DFT results

RuCl2(CO)3 adsorbed on Ru(0001) with an Al precoverage of 13.2 nm⁻², 1.59 nm² cell by RPBE//rev-vdW-DF2 (remark: the same calculation in rev-vdW-DF2 missed its lab check on clean surfaces; an adsorbed state may be short-lived; it may split as it lands; the search may have missed a lower arrangement of the layer; the clean surface's cell may differ in width) → weakening of adsorption relative to the clean surface (positive if weaker) 0.57 eV
SiH2I2 on Co/Si-terminated CoSi(100) with preadsorbed Cp (1.9 nm⁻²), 1.56 nm² cell by rev-vdW-DF2 (remark: this method missed its lab check on clean surfaces; it may split as it lands; an adsorbate has partly split; an adsorbed state may be short-lived; the clean surface's cell may differ in width) → weakening of adsorption relative to the clean surface (positive if weaker) 0.01 eV
H2O2 adsorbed on the (111) surface of Ir precovered with 2.5 Me-amd per nm², 1.61 nm² cell, Me-amd: N,N'-dimethylacetamidinate by rev-vdW-DF2 (remark: this method missed its lab check on clean surfaces; the clean surface's cell may differ in width; it binds differently on the clean surface) → weakening of adsorption relative to the clean surface (positive if weaker) -0.21 eV
MoCp(CO)2(NO) adsorbed on Mo(110) precovered with 9.1 CO per nm², 1.75 nm² cell by optB88-vdW//rev-vdW-DF2 (remark: the same calculation in rev-vdW-DF2 missed its lab check on clean surfaces; an adsorbed state may be short-lived; it may split as it lands) → weakening of adsorption relative to the clean surface (positive if weaker) 1.01 eV